First-principles data

Mg14ZnMnO16 (#47), evaluated at temperature T = 300 K by r2SCAN+U => median free path (heat carriers) 220 nm, median speed (heat carriers) 5.8 km/s, median lifetime (heat carriers) 42 ps
BaCuCrSe3 (#11), evaluated at temperature T = 600 K by DFT-r2SCAN => median free path (heat carriers) 16 nm, median speed (heat carriers) 2.2 km/s, median lifetime (heat carriers) 7.5 ps
Ca2MgF6 (#136), evaluated at temperature T = 600 K by DFT-r2SCAN => median free path (heat carriers) 3.0 nm, median speed (heat carriers) 3.0 km/s, median lifetime (heat carriers) 0.85 ps
AuRhS2 (R-3m), at 600 K by DFT-r2SCAN => median free path (heat carriers) 34 nm, median speed (heat carriers) 2.8 km/s, median lifetime (heat carriers) 12 ps
Nb3SBr7 (#156), evaluated at temperature T = 600 K by r2SCAN+rVV10 => median free path (heat carriers) 27 nm, median speed (heat carriers) 2.2 km/s, median lifetime (heat carriers) 11 ps
β-TeO2 (#61), evaluated at temperature T = 300 K by r2SCAN+rVV10 => median free path (heat carriers) 25 nm, median speed (heat carriers) 2.0 km/s, median lifetime (heat carriers) 12 ps
BaCu(SeO3)2 (#15), evaluated at temperature T = 300 K by DFT-r2SCAN => median free path (heat carriers) 7.4 nm, median speed (heat carriers) 1.8 km/s, median lifetime (heat carriers) 4.0 ps
LaS2 (Pnma), at 600 K by DFT-r2SCAN => median free path (heat carriers) 9.9 nm, median speed (heat carriers) 2.6 km/s, median lifetime (heat carriers) 4.0 ps